Task: estimate the rVV10 result for an atomically thin sheet of rhombohedral TiSnPtS6 [R3] (3-layer slab).
Answer: energy of cleavage 0.4 J/m²

Task: estimate the vdW-DF-cx result for Bi2Si3O9 [P63/m].
Answer: calculated maximum gap around the Fermi energy 3.628 eV and calculated gap between the highest occupied and lowest unoccupied levels 3.628 eV

Task: estimate the DFT-LDA result for rhombohedral Mg4Pd3Au [R-3m].
Answer: calculated band-gap energy 0.0 eV

Q: What does optB86b-vdW give for the (110) surface of MnAl [Pm-3m] (10.3 Å film)?
A: The vacuum work function is 4.7 eV.

Q: What does r²SCAN give for the tetragonal MgSc2Co (110) surface [P4/mmm] (6.6 Å thick film)?
A: The magnetization M is 0.0 μB per atom.

Q: What does GGA-PBEsol give for the cubic Cs2RbGaF6 (110) surface [Fm-3m] (12.9 Å thick film)?
A: The ionization potential is 7.0 eV.

Q: What does r²SCAN give for tungsten at the scandium position (3-fold site) in hexagonal Sc3C2Sb [P6_3/mmc] (1-in-18 replacement) (remark: doubtful: the cells may differ in a second way, such as a distortion that only some of them made, so their differences needn't come from the stated change)?
A: The density of states N(E) averaged over approximately EF ± 0.4 eV is 0.320 states/eV per atom.

Q: What does MACE-MPA-0 (machine-learned potential) give for a neutral Rh vacancy in RhCo2Pt [P4/mmm] (32-atom cell, from the pure elements)?
A: The energy of formation is 1.6 eV.

Task: estimate the GGA-PBEsol result for Ni substituting for Ag in AgInSe2 [R-3m] (1 in 7).
Answer: energy of substitution 0.4 eV

Task: estimate the r2SCAN+D3(BJ) result for In7GaGeP7 [P1] (far pair).
Answer: pair interaction energy (negative = attractive) 0.031 eV

Task: estimate the HSE result for the hexagonal Mg4IrRhGe2 (11-20) surface [P-6m2] (6.4 Å thick film) (remark: doubtful: it includes the strain energy of another functional's geometry).
Answer: specific surface energy 1.3 J/m²

Q: What does BEEF-vdW give for copper at the gallium position in zinc-blende GaSb [F-43m] (1-in-16 replacement) (remark: doubtful)?
A: The energy of substitution is 0.7 eV.

Task: estimate the AM05 result for palladium at the platinum position in L12 PtCu3 (1-in-8 replacement).
Answer: density of states N(E) averaged over approximately EF ± 0.4 eV 0.476 states/eV per atom

Q: What does MN12-SX give for monoclinic Ga3AlSeTe5 [Cm]?
A: The calculated maximum gap around the Fermi energy is 1.265 eV and the calculated gap between the highest occupied and lowest unoccupied levels is 1.265 eV.

Task: estimate the r2SCAN+rVV10 result for the trigonal Zr2Pd3NiAl2 (11-20) surface [P3m1] (10.5 Å thick film).
Answer: density of states N(E) averaged over approximately EF ± 0.2 eV 0.608 states/eV per atom

Task: estimate the HSE result for Ge substituting for Ga (site 3 of 4) in CdGa5Al5O16 [Cm] (1 in 5).
Answer: calculated maximum gap around the Fermi energy 1.815 eV, calculated gap between the highest occupied and lowest unoccupied levels 0.333 eV, net spin magnetisation per cell 1 μ_B and maximum atom-resolved spin moment 0.236 μ_B